Co native oxide surface model: wurtzite CoO(0001), 5.7 OH/nm², all bridging, reaction HfCl4 → HfCl3* + Cl* at a full inhibitor layer of butylphosphonic acid (bound by BuPO3H2 → PC4H10O3* + H*; 2.8 per nm²), A = 1.40 nm², P = 10 Pa by transition-state theory on r2SCAN+rVV10 (remark: not checked against measurements; a higher saddle may lie on the way; from a constrained structure, not a true saddle; other bonds change too; the product can fall back, so it assumes a further step that takes 1 s; with estimated vibrations) => base-10 logarithm of the per-site net rate in s⁻¹ at 150 °C, assuming no competing reactions 3.2, base-10 logarithm of the per-site net rate in s⁻¹ at 250 °C, assuming no competing reactions 2.7, base-10 logarithm of the per-site net rate in s⁻¹ at 350 °C, assuming no competing reactions 0.5
(110) face of tungsten with a half monolayer of atomic oxygen adsorbed in threefold hollow positions (2×1 periodicity), reaction Hf(NMe2)4 → C8H23HfN4* + H* (by C-H scission, on the surface's metal atoms; Hf(NMe2)4 = tetrakis(dimethylamido)hafnium) at a full inhibitor layer of aniline (bound by aniline → C6H6N* + ½ H2; 3.5 per nm²), less one molecule per cell,, A = 1.70 nm², P = 10 Pa by transition-state theory on r2SCAN+rVV10 (remark: not checked against measurements; a product has no bond to the surface, and might desorb; assumes that the H is carried off; with estimated vibrations) => base-10 logarithm of the per-site net rate in s⁻¹ at 150 °C, assuming no competing reactions 0.2, base-10 logarithm of the per-site net rate in s⁻¹ at 250 °C, assuming no competing reactions -1.2, base-10 logarithm of the per-site net rate in s⁻¹ at 350 °C, assuming no competing reactions -2.2
clean copper (111) surface, reaction Ru(tmm)(CO)3 → Ru(CO)3* + tmm* (Ru(tmm)(CO)3 = tricarbonyl(trimethylenemethane)ruthenium) at a full inhibitor layer of p-toluidine (bound by toluidine → C7H8N* + ½ H2; 4.0 per nm²), A = 1.48 nm², P = 10 Pa by transition-state theory on optB88-vdW//r2SCAN+rVV10 (remark: not checked against measurements; a surface atom is drawn up, over an unknown barrier; from a constrained structure, not a true saddle; its electronic state is in doubt; the final products' energy is unknown; with estimated vibrations) => base-10 logarithm of the per-site net rate in s⁻¹ at 150 °C, assuming no competing reactions -37.4, base-10 logarithm of the per-site net rate in s⁻¹ at 250 °C, assuming no competing reactions -30.3, base-10 logarithm of the per-site net rate in s⁻¹ at 350 °C, assuming no competing reactions -25.5
a-HfO2 slab with 6.7 surface OH per nm², reaction [C8H17O3P]* + HfCl4 → Cl* + [C8H17O3P]HfCl3* at a full inhibitor layer of octylphosphonic acid (bound by OctPO3H2 + OH* → PC8H17O3* + H* + H2O; 5.0 per nm²), A = 1.19 nm², P = 10 Pa by transition-state theory on ωB97M-V//r2SCAN+rVV10 (remark: not checked against measurements; one patch of a glass that a learned potential made; the product can fall back, so it assumes a further step that takes 1 s; the reference layer relaxed to a lower form; the top may be a constrained point on the way into the layer; with estimated vibrations) => base-10 logarithm of the per-site net rate in s⁻¹ at 150 °C, assuming no competing reactions -15.4, base-10 logarithm of the per-site net rate in s⁻¹ at 250 °C, assuming no competing reactions -15.2, base-10 logarithm of the per-site net rate in s⁻¹ at 350 °C, assuming no competing reactions -15.0
methylated amorphous SiO2 (a model of SiOCH), with 2.8 Si-CH3 and 1.4 OH per nm², carrying the product of O-H* + CoCp(CO)2 → O-Co(CO)2* + CpH, reaction Co(CO)2* + H2 → CoH(CO)2* + H* (with that H on an atom that held the fragment), A = 1.45 nm², P = 10 Pa by transition-state theory on HSE06-D3(BJ)//r2SCAN+rVV10 (remark: not checked against measurements; a structure isn't fully relaxed; one patch of a glass that a learned potential made; the product can fall back, so it assumes a further step that takes 1 s; the slab may have a lower form; with estimated vibrations) => base-10 logarithm of the per-site net rate in s⁻¹ at 150 °C, assuming no competing reactions -9.8, base-10 logarithm of the per-site net rate in s⁻¹ at 250 °C, assuming no competing reactions -10.0, base-10 logarithm of the per-site net rate in s⁻¹ at 350 °C, assuming no competing reactions -10.2, base-10 logarithm of the per-site net rate in s⁻¹ at 450 °C, assuming no competing reactions -10.4
disordered RuO2 layer on Ru(0001), with 3.8 OH per nm² (a model of ruthenium's native oxide), reaction O-H* + Mo(NtBu)2(NMe2)2 → O-Mo(NtBu)2(NMe2)* + HNMe2 (Mo(NtBu)2(NMe2)2 = bis(tert-butylimido)bis(dimethylamido)molybdenum), 1.57 nm² cell, gas at 10 Pa by transition-state theory on rev-vdW-DF2//r2SCAN+rVV10 (remark: this method missed its lab check on sticking probabilities; a lower path may exist; includes a change of the surface's moments; its electronic state is in doubt; one patch of a glass that a learned potential made) => base-10 logarithm of the per-site net rate in s⁻¹ at 150 °C, assuming no competing reactions 4.1, base-10 logarithm of the per-site net rate in s⁻¹ at 250 °C, assuming no competing reactions 4.1, base-10 logarithm of the per-site net rate in s⁻¹ at 350 °C, assuming no competing reactions 4.1, base-10 logarithm of the per-site net rate in s⁻¹ at 450 °C, assuming no competing reactions 4.0
TiN(100) (clean surface), reaction [C2H5S2]* + Ru(EtCp)2 → EtCp* + [C2H5S2]Ru(EtCp)* (Ru(EtCp)2 = bis(ethylcyclopentadienyl)ruthenium) at a full inhibitor layer of 1,2-ethanedithiol (bound by ethanedithiol → C2H5S2* + ½ H2; 3.4 per nm²), less one molecule per cell,, A = 1.78 nm², P = 10 Pa by transition-state theory on rev-vdW-DF2//r2SCAN+rVV10 (remark: not checked against measurements; an unconfirmed saddle; other bonds change too; the product can fall back, so it assumes a further step that takes 1 s; the reference layer relaxed to a lower form; with estimated vibrations) => base-10 logarithm of the per-site net rate in s⁻¹ at 150 °C, assuming no competing reactions -16.8, base-10 logarithm of the per-site net rate in s⁻¹ at 250 °C, assuming no competing reactions -16.2, base-10 logarithm of the per-site net rate in s⁻¹ at 350 °C, assuming no competing reactions -15.9
Ru(0001)-(1×1)-H with H in fcc sites, reaction Hf(MeCp)2Me(OMe) → C14H19HfO* + H* (by C-H scission; Hf(MeCp)2Me(OMe) = methoxo(methyl)bis(methylcyclopentadienyl)hafnium), A = 1.01 nm², P = 10 Pa by transition-state theory on rev-vdW-DF2//r2SCAN+rVV10 (remark: this method missed its lab check on sticking probabilities; another reaction may be faster; assumes that the H is carried off; crowded by its periodic images) => base-10 logarithm of the per-site net rate in s⁻¹ at 150 °C, assuming no competing reactions -11.4, base-10 logarithm of the per-site net rate in s⁻¹ at 250 °C, assuming no competing reactions -9.6, base-10 logarithm of the per-site net rate in s⁻¹ at 350 °C, assuming no competing reactions -8.4, base-10 logarithm of the per-site net rate in s⁻¹ at 450 °C, assuming no competing reactions -7.4
a-Al2O3 slab with 7.2 surface OH per nm², reaction MoCl5 → MoCl4* + Cl* at a full inhibitor layer of octylphosphonic acid (bound by OctPO3H2 → OctPO3H2*; 4.5 per nm²), A = 1.11 nm², P = 10 Pa by transition-state theory on optB88-vdW//r2SCAN+rVV10 (remark: not checked against measurements; from a constrained structure, not a true saddle; one patch of a glass that a learned potential made; the final products' energy is unknown; the reference layer relaxed to a lower form; the slab has a lower form; with estimated vibrations) => base-10 logarithm of the per-site net rate in s⁻¹ at 250 °C, assuming no competing reactions -45.2, base-10 logarithm of the per-site net rate in s⁻¹ at 400 °C, assuming no competing reactions -35.6, base-10 logarithm of the per-site net rate in s⁻¹ at 550 °C, assuming no competing reactions -29.6
amorphous MoO3 with 4.1 OH per nm² (a model of molybdenum's native oxide), reaction Ru(tmm)(CO)3 → Ru(tmm)(CO)2* + CO (Ru(tmm)(CO)3 = tricarbonyl(trimethylenemethane)ruthenium), 1.46 nm² cell, gas at 10 Pa by transition-state theory on HSE06-D3(BJ)//r2SCAN+rVV10 (remark: r2SCAN+rVV10 missed its lab check on sticking probabilities; an approximate top, which may be no true saddle; its electronic state is in doubt; one patch of a glass that a learned potential made) => base-10 logarithm of the per-site net rate in s⁻¹ at 150 °C, assuming no competing reactions -12.7, base-10 logarithm of the per-site net rate in s⁻¹ at 250 °C, assuming no competing reactions -10.2, base-10 logarithm of the per-site net rate in s⁻¹ at 350 °C, assuming no competing reactions -8.5, base-10 logarithm of the per-site net rate in s⁻¹ at 450 °C, assuming no competing reactions -7.2